Computed values

formula  case  theory  remark  net growth per cycle of ruthenium at a deposition temperature of 300 °C [atoms/nm²]
thermal ALD of Ru on Ru(0001) from Ru(hfac)2(CO)2, then AlH3(N(CH3)3)  doses: 10 Pa for 2 s then 100 Pa for 10 s, with 5 s purges, hfac: hexafluoroacetylacetonate  a mean-field microkinetic model on r2SCAN+rVV10//rev-vdW-DF2 (worse than guessing on published processes)  this model missed its lab check; the model has no sink for the precursor's carbon, so any that stays limits growth; the cycles deposit an excess of the co-reactant's metal, with solid AlN favoured; the co-reactant alone keeps depositing its own metal  0.059